First-principles data

[r²SCAN] F-43m ZnSe containing 3.4×10²⁰ cm⁻³ of Na_Zn defects (1.56% of Zn sites), periodic charge-neutral doping, pristine r2SCAN lattice constants, SOC not included (remark: not checked against measurements): calculated band gap of the undoped host = 1.850 eV
[HSE06 on r²SCAN geometries] MgZnO2 (Pmc21) with Ce on 6.25% of the Mg sites (1.3×10²¹ cm⁻³), ordered alloy, periodic array of neutral dopants, at the undoped r2SCAN lattice, no spin-orbit coupling (remark: not checked against measurements): calculated band gap of the undoped host = 3.844 eV
[LAK on r²SCAN+rVV10 geometries] bromine-doped 2H-WSe₂ (P63/mmc) at a doping concentration of 2.0×10²¹ cm⁻³ (6.25% of Se sites), layered crystal in bulk form, neutral dopant superlattice, r2SCAN+rVV10 cell parameters of the undoped host, SOC excluded (remark: not checked against measurements): calculated band gap of the undoped host = 1.201 eV
[LAK on r²SCAN geometries] P-4m2 phase of GaAlAs₂ with magnesium substituted for 3.12% of its gallium atoms (3.4×10²⁰ dopants per cm³), chemically ordered alloy, periodic neutral impurities, r2SCAN lattice of the undoped host, spin-orbit coupling neglected (remark: not checked against measurements): calculated band gap of the undoped host = 1.812 eV
[LAK on r²SCAN geometries] α-Ga₂O₃ (R-3c) with 1.56 % of the Ga atoms substituted by Al, i.e. 6.5×10²⁰ Al per cm³, periodic charge-neutral doping, pristine r2SCAN lattice constants, SOC not included (remark: not checked against measurements): calculated band gap of the undoped host = 3.834 eV, calculated gap between the doped cell's filled and empty bands (at the sampled k-points) = 3.846 eV
[r²SCAN] tin-doped α-Ga₂O₃ (R-3c), 6.25% Ga-site substitution, 2.6×10²¹ cm⁻³, periodic charge-neutral doping, pristine r2SCAN lattice constants, SOC not included (remark: not checked against measurements): calculated band gap of the undoped host = 3.513 eV
[LAK on r²SCAN+rVV10 geometries] 2H-WSe2 (P63/mmc) with O on 6.25% of the Se sites (2.0×10²¹ cm⁻³), bulk layered crystal, periodic array of neutral dopants, at the undoped r2SCAN+rVV10 lattice, no spin-orbit coupling (remark: not checked against measurements): calculated band gap of the undoped host = 1.201 eV
[LAK on r²SCAN+rVV10 geometries] 2H-stacked MoS₂ (P63/mmc) in which bromine substitutes for 1.56% of the sulfur atoms (impurity density 5.8×10²⁰ cm⁻³), bulk van der Waals crystal, ordered neutral dopants, lattice fixed at undoped-host r2SCAN+rVV10 values, m (Cs) site, without spin-orbit coupling (remark: not checked against measurements): calculated band gap of the undoped host = 1.080 eV
[HSE06 on r²SCAN geometries] MgZnO₂(Pmc21):Mo_Zn 6.25%, 1.3×10²¹ cm⁻³, ordered alloy, periodic array of neutral dopants, at the undoped r2SCAN lattice, site symmetry 1, no spin-orbit coupling (remark: not checked against measurements): calculated band gap of the undoped host = 3.844 eV
[HSE06 on r²SCAN geometries] heavily doped Si (Fd-3m) with Se substituting for 1.56% of the host atoms (7.7×10²⁰ cm⁻³), periodic charge-neutral doping, pristine r2SCAN lattice constants, SOC not included (remark: not checked against measurements): calculated band gap of the undoped host = 1.142 eV
[r²SCAN] In₂O₃ in the Ia-3 structure with 1.56% substitution of In by La (4.8×10²⁰ cm⁻³), charge-neutral periodic doping, site bonded to 6 oxygen atoms, cell fixed to the undoped r2SCAN lattice, dopant site symmetry 2, no spin-orbit interaction (remark: not checked against measurements): calculated band gap of the undoped host = 1.647 eV
[LAK on r²SCAN+rVV10 geometries] 2H-stacked WS₂ (P63/mmc) in which tellurium substitutes for 1% of the sulfur atoms (impurity density 3.7×10²⁰ cm⁻³), layered crystal in bulk form, neutral dopant superlattice, r2SCAN+rVV10 cell parameters of the undoped host, SOC excluded (remark: not checked against measurements): calculated band gap of the undoped host = 1.193 eV, calculated gap between the doped cell's filled and empty bands (at the sampled k-points) = 1.177 eV
[HSE06 on r²SCAN geometries] C2/m β-Ga₂O₃ with 8.33% Mn-for-Ga substitution (3.2×10²¹ dopants per cm³), neutral dopant in a periodic supercell, site coordinated by 6 O, undoped r2SCAN lattice parameters, Cs site symmetry, without SOC (remark: not checked against measurements): calculated band gap of the undoped host = 4.151 eV
[HSE06 on r²SCAN geometries] MgZnO₂(Pmc21):W_Zn 6.25%, 1.3×10²¹ cm⁻³, ordered alloy, periodic array of neutral dopants, at the undoped r2SCAN lattice, site symmetry 1, no spin-orbit coupling (remark: not checked against measurements): calculated band gap of the undoped host = 3.844 eV
[HSE06 on r²SCAN geometries] 4H-SiC (P63mc) with a substitutional Pb concentration of 3.0×10²¹/cm³ (6.25% of C lattice sites), r2SCAN cell dimensions of the dopant-free crystal, periodic neutral dopants, h site 4-fold coordinated by Si, local point group 3m, spin-orbit effects excluded (remark: not checked against measurements): calculated band gap of the undoped host = 3.137 eV
[HSE06 on r²SCAN geometries] F-43m phase of InP with Sn-for-P substitution at 6.25% of the P positions (doping level 1.2×10²¹ cm⁻³), neutral dopants in a periodic supercell, lattice constants fixed at the undoped r2SCAN+rVV10 values, without SOC (remark: not checked against measurements): calculated band gap of the undoped host = 1.389 eV
[TASK on r²SCAN geometries] P-4m2 phase of InAlP₂ with cadmium substituted for 3.12% of its aluminum atoms (3.4×10²⁰ dopants per cm³), chemically ordered alloy, periodic neutral impurities, r2SCAN lattice of the undoped host, spin-orbit coupling neglected (remark: not checked against measurements; the band edge that is followed isn't the host's outermost in this method): calculated band gap of the undoped host = 2.574 eV
[HSE06 on r²SCAN geometries] niobium-doped α-Ga₂O₃ (R-3c), 3.12% Ga-site substitution, 1.3×10²¹ cm⁻³, periodic charge-neutral doping, pristine r2SCAN lattice constants, SOC not included (remark: not checked against measurements): calculated band gap of the undoped host = 4.616 eV
[HSE06 on r²SCAN+rVV10 geometries] Ta_Hf-doped HfS₂ (P-3m1) at 11.1% site fraction, 1.7×10²¹ Ta/cm³, layered crystal in bulk form, neutral dopant superlattice, r2SCAN+rVV10 cell parameters of the undoped host, SOC excluded (remark: not checked against measurements): calculated band gap of the undoped host = 1.851 eV
[HSE06 on r²SCAN geometries] MgZnO₂(Pmc21):W_Zn 12.5%, 2.6×10²¹ cm⁻³, chemically ordered alloy, supercell of neutral dopants, lattice constants from undoped r2SCAN, m dopant site, SOC not included (remark: not checked against measurements): calculated band gap of the undoped host = 3.845 eV
[TASK on r²SCAN geometries] F-43m phase of BAs with Sn-for-B substitution at 3.12% of the B positions (doping level 1.1×10²¹ cm⁻³), periodic charge-neutral doping, pristine r2SCAN lattice constants, SOC not included (remark: not checked against measurements): calculated band gap of the undoped host = 1.574 eV
[TASK on r²SCAN geometries] anatase TiO₂ (I41/amd) containing 9.1×10²⁰ cm⁻³ substitutional Cl on O sites (1.56% site fraction), periodic neutral doping, host r2SCAN lattice, single mirror plane at the site, without spin-orbit coupling (remark: not checked against measurements): calculated band gap of the undoped host = 2.990 eV